monoclinic hafnium dioxide [P2_1/c], C replacing O, on the O site with 4 Hf neighbours at a mean 2.20 Å, net spin 1 μB at charge -1 and 0 μB at charge -2 by DFT (r2SCAN) (remark: one charge is never the lowest (negative U); such energies were too low in their lab check) -> vertical emission energy if radiative (electron capture at charge -1) 1.39 eV, vertical photoionization energy (electron release from charge -2) 3.21 eV
4H-SiC [P63mc], Ti on Si's site next to a vacancy of C, on the hexagonal site of C and the quasi-cubic site of Si, net spin 1 μB at charge +1 and 0 μB at charge 0 by HISS (remark: the spin is unsure; a lower electronic state was found; such values missed their lab check) -> vertical emission energy if radiative (electron capture at charge +1) 1.40 eV, vertical photoionization energy (electron release from charge 0) 2.51 eV, vertical emission energy if radiative (hole capture at charge 0) 1.17 eV, vertical photoionization energy (hole release from charge +1) 2.28 eV
β-trisilicon tetranitride, Sb replacing N, on the N site with 3 Si neighbours at a mean 1.74 Å, net spin 1 μB at charge +3 and 0 μB at charge +2, in a metastable form at charge +2 by hybrid DFT (HSE06) (remark: it has rearranged away from the named sites; such energies were too low in their lab check) -> vertical emission energy if radiative (electron capture at charge +3) 4.40 eV, vertical photoionization energy (hole release from charge +3) 1.36 eV
alpha-quartz silicon dioxide [P3_221], Cr replacing Si, net spin 3 μB at charge -1 and 4 μB at charge -2, in a metastable form at charge -2 by DD-r²SCAN (remark: such values missed their lab check) -> vertical emission energy if radiative (electron capture at charge -1) 0.14 eV, vertical photoionization energy (electron release from charge -2) 3.34 eV, vertical emission energy if radiative (hole capture at charge -2) 7.24 eV, vertical photoionization energy (hole release from charge -1) 10.44 eV
monoclinic gallia, Ag replacing Ga, on the Ga site with 6 O neighbours at a mean 2.00 Å, net spin 2 μB at charge 0 and 1 μB at charge -1 by DD-r²SCAN (remark: the host also self-traps holes; such values missed their lab check) -> vertical emission energy if radiative (hole capture at charge -1) 1.86 eV, vertical photoionization energy (hole release from charge 0) 3.97 eV
InGaZnO4 [P2/m], interstitial F next to interstitial H, with its cations ordered, net spin 1 μB at charge +1 and 0 μB at charge 0 by hybrid DFT (HSE06) (remark: the same atoms are lower as another defect; such energies were too low in their lab check) -> vertical emission energy if radiative (electron capture at charge +1) 0.95 eV, vertical photoionization energy (hole release from charge +1) 2.07 eV
diamond cubic Si [Fd-3m], interstitial Re, net spin 0 μB at charge +1 and 1 μB at charge 0 by DD-r²SCAN (remark: such values missed their lab check) -> vertical emission energy if radiative (electron capture at charge +1) 0.41 eV, vertical photoionization energy (electron release from charge 0) 0.46 eV, vertical emission energy if radiative (hole capture at charge 0) 0.69 eV, vertical photoionization energy (hole release from charge +1) 0.73 eV
diamond-cubic Ge [Fd-3m], Cu on Ge's site, net spin 1 μB at charge -2 and 0 μB at charge -3 by DD-r²SCAN (remark: such values missed their lab check) -> vertical emission energy if radiative (electron capture at charge -2) 0.05 eV, vertical photoionization energy (electron release from charge -3) 0.18 eV, vertical emission energy if radiative (hole capture at charge -3) 0.52 eV, vertical photoionization energy (hole release from charge -2) 0.65 eV